First-principles data

At the r2SCAN+D4 level, Hf1 Mo1 O7 Se1 (P1, triclinic) shows an electron effective mass of 3.72 m_e.

At the r²SCAN level, In4 O7 Rb2 (P-31m, trigonal) shows an electron effective mass of 0.29 m_e.

At the r²SCAN level, La3 O6 Y1 (Pm, monoclinic) shows an electron effective mass of 1.73 m_e.

At the r2SCAN+rVV10 level, Sr(OH)2·H2O (Cm) shows an electron effective mass of 0.48 m_e.

According to r²SCAN, N2 Ni1 Ti1 (I41/amd, tetragonal) has an electron effective mass of 1.90 m_e.

According to r2SCAN+rVV10, Ac1 Cl1 O1 (P4/nmm, tetragonal) has an electron effective mass of 0.52 m_e.

At the r²SCAN level, Cs1 Cu1 Se3 Zn2 (Ama2, orthorhombic) shows an electron effective mass of 0.13 m_e.